ZnZrGe [P4/nmm, tetragonal] / r2SCAN / colour CIELAB (L*): 76 / colour CIELAB (a*): -2 / colour CIELAB (b*): -4 / colour CIELAB (C*): 4
PtNi₂Hf₂ [P4/mbm, tetragonal] / r2SCAN / states at the Fermi level per eV per atom of its element (Hf 5d): 0.92 / states at the Fermi level per eV per atom of its element (Ni 3d): 0.39 / states at the Fermi level per eV per atom of its element (Pt 5d): 0.18
BaMgCrF7 [P21/c] / r2SCAN+U / electron mass (at 2° from a): 12 m_e / electron mass (along b): 14 m_e
Sr2CaPN [P4/mmm] / r2SCAN / elastic constant (C11): 134 GPa / elastic constant (C12): 14.9 GPa / elastic constant (C13): 21.1 GPa / elastic constant (C33): 140 GPa / elastic constant (C44): 43.8 GPa / elastic constant (C66): 34.9 GPa
ZnMgSe₂ [Pna2₁, orthorhombic] / r2SCAN+rVV10 / electrons per atom (filled shells, Zn 3d): 10 / band centre from the valence band top (filled shells, Zn 3d): -5.98 eV / electrons per atom (filled shells, Se 4p): 5.3 / band centre from the valence band top (filled shells, Se 4p): -1.91 eV
NaCaAlSi2O7 [Cmm2] / r2SCAN / r2SCAN gap without the coupling: 5.40 eV
Sr2Mn3O8 [C2/m] / r2SCAN+U / mean Bader basin volume (Sr): 17.2 Å³ / mean Bader basin volume (Mn): 6.9 Å³ / mean Bader basin volume (O): 13.5 Å³
Ca4AuBiO [I4mm] / r2SCAN+rVV10 / interband ε2 (0.5 eV): 18 / interband ε2 (0.75 eV): 21 / interband ε2 (1 eV): 18 / interband ε2 (1.25 eV): 8.1 / interband ε2 (1.5 eV): 2.7 / interband ε2 (2 eV): 3.3
Zn₃AuBa [I4mm, tetragonal] / r2SCAN / states at the Fermi level per eV per atom of its element (Ba 5d): 0.94 / states at the Fermi level per eV per atom of its element (Au 5d): 0.048 / states at the Fermi level per eV per atom of its element (Zn 3d): 0.005
AlGaSc [Pnma, orthorhombic] / r2SCAN / unscreened plasma energy of free electrons: 3.48 eV / least unscreened plasma energy over polarisations: 3.18 eV / lowest plasmon: 14.75 eV / sunlight absorbed by an opaque piece: 44 % / daylight through a 10 nm film: 23 % / width of hyperbolic range: 0.00 eV
WBaN₃ [P1, triclinic] / r2SCAN shifted to the HSE06 gap / calculated onset above band gap: 0.13 eV / onset of direct absorption at 10 per μm: 2.52 eV / direct absorption at 589 nm: 0.00 per μm / efficiency of an ideal solar cell 0.5 μm thick by direct absorption: 12.3 %
Os₃W [P6₃/mmc, hexagonal] / r2SCAN / plasma frequency: 6.16 eV / rms Fermi velocity: 5.17 ×10⁵ m/s / resistivity times mean free path: 7.23 ×10⁻¹⁶ Ω m² / lowest plasma frequency: 4.79 eV / highest plasma frequency: 8.26 eV / resistivity times mean free path along best axis: 4.11 ×10⁻¹⁶ Ω m²